Crystal & Symmetry & System & Functional & Calculated band gap [eV] \\
\hline
AgCuGa & Cc & - & GGA-PBEsol & 0.00 \\
monoclinic Ga2In3P2Sb3 & C2 & biaxially strained by -0.8% in the (010) plane & r2SCAN+D3(BJ) & 0.64 \\
orthorhombic AgAl3Y4 & Pmmm & at the lattice parameters of Sc4AgAl3 & HSE & 0.00 \\
trigonal CdHgMg2Te4 & P3m1 & biaxially strained by -1% in the (0001) plane & DD-r2SCANH & 1.52 \\
orthorhombic F7LuRbY & Amm2 & at the lattice parameters of CsYLuF7 & GGA-PBEsol & 6.22 \\
hexagonal Cu3Ge & P63/mmc & - & GGA-PBEsol & 0.00 \\
C15 TiCo2 & Fd-3m & - & MS1 & 0.00 \\
cubic Ba3MgTe4 & Pm-3m & - & HSE & 0.37 \\